Computed values

Task: estimate the PBEsol on HSE06 geometries result for Mg on Ga's site in wurtzite GaN (P63mc) (charge 0, spin 1/2, about C1 symmetry, nucleus: Ga with 4 N at 1.94 to 1.95 Å, 4.85 Å from the atom with the most spin) (remark: may not be the lowest state of this charge; the cell is far too small for this state; not a gapped ground state in this method).
Answer: quadrupole coupling eQVzz/h of ⁶⁹Ga 2.43 MHz and net spin on the atom (in its Voronoi cell) 0.000 electrons